Simulation summary

4H-ZnS (P63mc), (10-10) surface, 16.7 Å film
functional: PBEsol+D3
VBM depth below vacuum: 5.92 eV
experiment: ZnS (phase not stated): ionisation energy = 7.5 eV (photothreshold)